Calculated properties

formula & space group & case & functional & remark & result \\
\hline
a-InGaZnO4 (cooling rate 270 K/ps) & - & O atom (bonded to 1 In, 1 Ga and 1 Zn; to 1 In, 1 Ga and 2 Zn without the defect; 2.88 Å from the defect) at interstitial H (charge -1; as H on metal; nearest metals Zn at 1.7 Å, Zn at 1.7 Å, Zn at 2.4 Å, Zn at 2.5 Å and Zn at 3.0 Å) & r²SCAN & not checked against measurements; a learned potential made the glass; usually not the lowest form at this charge; without the cell's charged background, about 0.2 eV higher per unit of positive charge; with the core hole its sign may differ & initial-state O 1s binding energy relative to the average for oxygen in the defect-free film -0.52 eV; initial-state O 1s core-level binding energy shift relative to the same atom in the defect-free structure -0.62 eV \\
the gas-phase ion-pair formation e⁻ + MoOCl → MoCl⁺ + O⁻ + e⁻ & - & - & ωB97M-V//ωB97X-D3(BJ) & not checked against measurements; unsure, as CCSD(T) disagrees & minimum energy thermochemically required for the reaction at 0 K 12.58 eV \\
PCl3/m-ZrO2(-111) (clean surface) & - & coverage 0.75 per nm², reacted: split into PCl2 (on O and Zr) and Cl (on Zr), 1 P-Cl bond opened & ωB97M-V//r2SCAN+rVV10 & not checked against measurements; other products may be lower & energy change on reactive adsorption of the gas-phase molecule (negative if exothermic) -3.27 eV \\
cubic gallium(III) arsenide & - & point defect P_{i} & HSE06 & a lower state may be missing; spin-orbit coupling matters here, and is left out; a charge may not be stable; this method missed its lab check & (0/+) level relative to the valence band maximum 0.94 eV; (0/+) level's depth below the conduction band minimum 0.42 eV; (−/0) level relative to the valence band maximum 0.99 eV; (−/0) level's depth below the conduction band minimum 0.36 eV \\
hydroxylated monoclinic HfO2(-111) surface (2.3 terminal OH/nm², 2.3 bridging OH/nm²) & - & surface O atom (bonded to 3 Hf, and to O of the adsorbate; 1.3 Å below the adsorbate-free surface's top heavy atom) beside adsorbed atomic O, adsorbate coverage of 0.76 per nm² & r2SCAN on r2SCAN+rVV10 geometries & less sure, as electrons probably drifted into a level that the hole pulls down & Bader atomic charge q(O) in the core-hole final state, hole charge counted -0.46 e \\
clean GaN (10-10) & - & reaction GaCH3(g) → GaCH3* (adsorption of a growth species), surface supercell of 1.32 nm² & HSE06-D3(BJ)//r2SCAN+rVV10 & not checked against measurements & E_ad (< 0 for a bound adsorbate) -2.63 eV \\
interstitial O at an asymmetric Σ75 (3 -4 0)/(2 -11 10) GB in fcc Cu, 52.2° & - & site ranked 87 of 96 by stability with a machine-learned interatomic potential (1 = most stable), 1.04 solute atoms/nm² & r²SCAN & not checked against measurements & impurity segregation energy from the most stable site in the copper bulk (negative if the impurity is bound) -0.23 eV \\
clean W(110) & - & WCl5 adsorbed on a full inhibitor layer of (dimethylamino)trimethylsilane (bound by SiMe3(NMe2) → SiC5H14N* + ½ H2; 2.0 per nm²), supercell area of 1.48 nm² & optB88-vdW//r2SCAN+rVV10 & not checked against measurements; the inhibitors move aside, over an unknown barrier & energy change on adsorption of the intact molecule (negative if bound) -4.72 eV \\
substitutional Zn at the Ir site 2.3 Å below the Al/Ir-terminated IrAl(110) surface & - & - & r2SCAN+rVV10 on rescaled rev-vdW-DF2 geometries & the same calculation in rev-vdW-DF2 missed its lab check on pure metals & substitution energy of Zn for Ir relative to bulk Zn and bulk Ir 1.53 eV; impurity segregation energy, E(this site) − E(same site type 4.4 Å deep) -0.60 eV \\
amorphous SiO2 surface with an OH density of 4.1 nm⁻² & - & reaction O-H* + MoO2Cl2 → O-MoO2Cl* + HCl at a full inhibitor layer of butylphosphonic acid (bound by BuPO3H2 + OH* → PC4H10O3* + H2O; 3.4 per nm²), less one molecule per cell,, cell footprint 1.45 nm², gas pressure set to 10 Pa & transition-state theory on HSE06-D3(BJ)//r2SCAN+rVV10 & not checked against measurements; an unconfirmed saddle; one patch of a glass that a learned potential made; the slab has a lower form; with estimated vibrations & log10(k/s⁻¹) from the adsorbed state at 400 °C 5.0 \\
the gas-phase dissociative ionization e⁻ + Hf(EtCp)(NMe2)3 → Hf(NMe2)3 + EtCp⁺ + 2 e⁻ & - & - & r2SCAN-D4//ωB97X-D3(BJ) & not checked against measurements; a ground state's spin is unsure & minimum energy thermochemically required for the reaction at 0 K 11.81 eV \\
reaction Ru(C2H5)Cp(CO)2* → Ru(cyclo[CCHCHCHCH])(C2H5)(CO)2* + H* on Ru(0001) precovered with 5.0 O per nm² & - & A = 1.59 nm² & rev-vdW-DF2 & - & d_TS(C-H), breaking bond 1.51 Å; abs(ν_imag) at the TS, rigid slab 885 1/cm; net atomic Bader charges summed over the adsorbate in the transition state -0.83 e; ZPE(TS) − ZPE(reactant state) -0.16 eV \\
AlN (aluminium nitride) & No. 186 & ordered substitutional alloy with Sb occupying 1/8 of the N sites, wurtzite-type, uncharged Al8N7Sb cell in space group P3m1, [0001] tensile loading with all other stresses relaxed to zero & r²SCAN & - & strain perpendicular to both the pulling direction and [2-1-10] at 10% axial extension -1.5 % \\
the aqueous equilibrium [VO(OH)3] + C2H2O4 ⇌ [VO(C2O4)(OH)(H2O)2] & - & ligand, in any protonation state: oxalate & ωB97M-V/C-PCM//B3LYP-D4 with no outer waters & not checked against measurements, and ωB97M-V/SMD's mean absolute error on binding constants is 8.1 log units & logarithm of the equilibrium constant (log_10 K) at 25 °C -1.3 \\
reaction of aqueous HF2⁻ with the arsenic-doped oxide model cluster Si(OH)3-OAs(OH)2 that breaks the Si–O bond & - & 3 additional explicit H₂O, etchant at 1 mol L⁻¹, associative reaction path & ωB97M-V/SMD//B3LYP-D4 & this method missed its lab check & electronic energy of the exit-channel complex relative to the separated-reactant asymptote -78.3 kJ mol⁻¹ \\
gas-phase reaction Ti(N(CH3)2)4 + Si(OH)(NH2)3 → Ti(OSi(NH2)3)(N(CH3)2)3 + HN(CH3)2 & - & second reactant: a molecular model of a silanol on nitride; surface modeled: silicon nitride & ωB97X-D3(BJ) & - & ΔS of reaction at 1 bar and 298 K -12.3 J/(mol K); ZPE contribution to the enthalpy of reaction 5.6 kJ mol⁻¹ \\